Computed values

cubic CsPbF3 in Pm-3m
functional: DFT-HSE06
computed band gap E$_g$: 3.81 eV